First-principles data

a photovoltaic cell's simulation (drift-diffusion, with HSE06's gap and AMSET on r2SCAN's bands) predicts that orthorhombic ordered Ba2Zr0.75Ti0.25Se0.5S3.5 (Cmmm) (light: sun, lifetime: 1, gap: HSE06, bands: semilocal) has a cell efficiency in sunlight of 5.3 %, an open-circuit voltage in sunlight of 0.30 V, a short-circuit current per watt in sunlight of 300 mA/W and a fill factor in sunlight of 60 %.